hybrid DFT (HSE06) gives an Al–Li defect pair (Al_Hf–Li_i) in baddeleyite-type hafnia a pairing energy (E_F at midgap, positive = bound) of 1.16 eV and a pairing energy (neutral defects, positive = bound) of 5.75 eV.